First-principles data

ilmenite FeO$_{3}$Ti, (10$\bar{1}$1) surface plane, 8.3 Å thin film / DFT-r2SCAN / γ$_{surf}$ 1.27 J/m2